Simulation summary

Crystal & Method & Shortest film–substrate distance [Å] & Interface dipole Δ [eV] \\
\hline
NbPd3 (001) [I4/mmm]/Cu2CdGeSe4 (001) [I-42m] stack & r2SCAN+rVV10 & 2.55 & -0.22 \\